Calculated properties

| formula | case | functional | remark | s contribution to the local spin moment in the PAW sphere [electrons] | p component of the local spin magnetization in the PAW sphere [electrons] | d-orbital spin population in the atom's PAW sphere [electrons] |
|---|---|---|---|---|---|---|
| low-density non-crystalline InGaZnO4 (mass density 4.75 g/cm³) | In atom (neighbours O at 2.06, 2.12, 2.13, 2.18 and 2.20 Å; nearest metal Ga at 3.01 Å; 4.63 Å from the defect) at an O vacancy (charge +1; the missing O was bonded to 2 Ga and 1 Zn; nearest metals Ga at 1.7 Å, Ga at 1.9 Å, Zn at 2.3 Å, Ga at 3.6 Å and In at 3.8 Å) | DFT (r2SCAN) | a learned potential made the glass; this form is never the stable one in HSE06 | 0.005 | 0.004 | 0.001 |